| Formula | System | Functional | Remark | Intramolecular I–Si bond length of the adsorbed species [Å] | Intramolecular Si–H bond length of the adsorbed species [Å] |
|---|---|---|---|---|---|
| SiH₂I₂ coadsorbed with a pre-existing N(CH₃)₂ adlayer (3.7 per nm²) on Si-terminated C54-TiSi₂(111) | 1.36 nm² cell | rev-vdW-DF2 | it may split as it lands | 2.46 | 1.49 |